First-principles data

crystal, space group, system, functional, remark, result
Au2O2Sr, I41/amd, -, r2SCAN meta-GGA, -, formation enthalpy -1.23 eV atom⁻¹
O9Sr3W2, C2/c, p-type carriers, HSE06+SOC, -, thermoelectric power at room temperature and a carrier density of 1e+18 cm⁻³ 721 μV/K; thermoelectric power at room temperature and a carrier density of 1e+19 cm⁻³ 523 μV/K; thermoelectric power at room temperature and a carrier density of 1e+20 cm⁻³ 324 μV/K; thermoelectric power at room temperature and a carrier density of 1e+21 cm⁻³ 128 μV/K
HfS4Sn, P2/m, -, r²SCAN+rVV10, -, root-mean-square displacement of Hf along one axis at 0 K 0.038 Å; root-mean-square displacement of Sn along one axis at 0 K 0.042 Å; root-mean-square displacement of S along one axis at 0 K 0.051 Å
AgAlCd2Se4, I-42m, electron carriers, HSE06+SOC, -, thermoelectric power at 900 K and a carrier density of 1e+18 cm⁻³ -394 μV/K; thermoelectric power at 900 K and a carrier density of 1e+19 cm⁻³ -206 μV/K; thermoelectric power at 900 K and a carrier density of 1e+20 cm⁻³ -71 μV/K
FeGd3O6, Cmc21, -, r²SCAN+U and HSE06, signs depend on the cell's orientation, piezoelectric strain tensor component d15 5.2 pC/N; piezoelectric strain tensor component d24 2.8 pC/N; piezoelectric strain tensor component d31 -0.3 pC/N; piezoelectric strain tensor component d32 -1.2 pC/N; piezoelectric strain tensor component d33 1.3 pC/N
Rb2Te5, C2/m, -, r²SCAN+rVV10, -, mean force-constant self-term for Rb 24 N/m; mean force-constant self-term for Te 65 N/m
strontium tellurate, Pbcn, -, r2SCAN meta-GGA, -, formation enthalpy -1.96 eV atom⁻¹
Ag3CrF6, R-3c, -, r²SCAN+U and HSE06, -, static ε_r 7.1